HSE predicts that orthorhombic La2NiZn (#38) has a lowest ω_opt(Γ) (< 0 if imaginary) of 45.98 cm^-1.
r²SCAN predicts that hexagonal ScInSe2 (#194) (-1% (0001) biaxial strain) has an energy difference ΔE with respect to the unstrained lattice of 1.489 meV atom⁻¹ and a ⟨σ∥⟩ (tension positive) of -0.956 GPa.
GGA-PBEsol gives CsAu2F3 (Immm) a lowest ω_opt(Γ) (< 0 if imaginary) of -54.28 cm^-1.
r²SCAN gives orthorhombic Zr3TaNi2 (#42) an electron-phonon interaction constant lambda of 0.558 and an electronic mean free path ℓ at 300 K of 2.439 nm.
MS1 predicts that InGaAl2Sb4 (Pmm2) has a hole effective mass mh* harmonically averaged over directions of 0.122 m0.
LDA (VWN) gives tetragonal PbCaF4 (#123) (remark: doubtful) a CBM effective mass of 0.85 m0.
PET-OMat-S (machine-learned potential) gives orthorhombic Ga3SbNAs3 (#25) (remark: without LO-TO splitting) a highest optical phonon frequency at Γ of 399 cm^-1.
r2SCAN+D3(BJ) predicts that triclinic GaBrCl2 (#1) has an average volume per atom of 24.7 Å3/atom.
GGA-PBEsol gives trigonal CsScSe2 (#164) an elastic stiffness c13 of 22.20 GPa, an elastic stiffness c33 of 99.95 GPa, an elastic stiffness c44 of 22.33 GPa, a νH of 0.258, a longitudinal sound velocity vl (polycrystalline) of 3.872 km/s and a transverse sound velocity vt of the polycrystalline aggregate of 2.211 km/s.
HSE gives LuCoIrGe2 (I-4m2) (+1.5% biaxial strain in the (001) plane, other dimensions held) (remark: without LO-TO splitting) a highest optical phonon frequency at Γ of 295 cm^-1.
HSE gives Mg6LaZr (P4/mmm) (remark: doubtful: it includes the strain energy of another functional's geometry) a formation energy of -0.01 eV per atom.
HSE12 gives tetragonal Ti2Au2CuZnAl2 (#115) (lattice parameters set to Sc2Au2CuZnAl2 values) a calculated E_gap of 0.00 eV.
HISS predicts that orthorhombic ordered ZnS0.25Se0.5Te0.25 (#25) has a calculated lowest direct band-gap energy E_dir of 2.477 eV.
r2SCAN+SOC predicts that orthorhombic Ti6SnPb (#38) has an average volume per atom of 18.0 Å3/atom.
LDA predicts that BaAlSnH (P3m1) has a hole effective mass mh* harmonically averaged over directions of 0.263 m0.
SG4 gives rhombohedral Ca2CuZn3 (#166) an average volume per atom of 18.7 Å3/atom.